First-principles data

## wurtzite aluminium nitride (No. 186), (Ge(Al)–Ge(Al)) defect complex, q = +1, S = 1/2, approximate Cs symmetry
HSE06 results
remark: this charge is never the stable one
net spin magnetization summed over all Al sites: 0.10 electrons
net spin magnetization summed over all Ge sites: 0.32 electrons
net spin magnetization summed over all N sites: 0.58 electrons

## sapphire (aluminum(III) oxide), Be(Al) center, defect charge +2, electron spin 3/2, point symmetry ~C3
HSE06 results
net spin magnetization summed over all Al sites: -0.06 electrons
net spin magnetization summed over all Be sites: -0.01 electrons
net spin magnetization summed over all O sites: 3.06 electrons